BaCu2O2 (space group #141) ([100]–[001] shear strain: +1.5%) was studied in PBEsol, where its strain energy per atom equals 0.191 meV atom⁻¹ and its shear stress τ equals 0.255 GPa.
Within Buckingham (force field), bronze-phase titanium dioxide (uniaxially strained by -0.5% along [010]) is found to have a strain energy per atom of 0.282 meV atom⁻¹ and a uniaxial stress (tension positive) of -1.520 GPa.